Calculated properties

Task: estimate the PBE+D3(BJ) result for substitutional Ba on the Cs site (BaCs) in CsKH₂ (R3̄m) (sublattice concentration 1/7).
Answer: calculated largest spacing between adjacent energy levels near the Fermi level 2.307 eV and calculated energy gap between occupied and unoccupied states 0.000 eV

Task: estimate the MACE-MPA-0 (machine-learned potential) result for PtPdSi₂ (Pmn2₁).
Answer: formation energy -0.63 eV atom⁻¹